Simulation summary

HSE run on Na4In3RhSe8 (No. 166) (remark: doubtful) finished: hole effective mass (harmonic mean over directions) = 0.932 m₀
MGGAC run on InGa2Al2B3P8 (No. 3) finished: calculated bandgap = 1.4 eV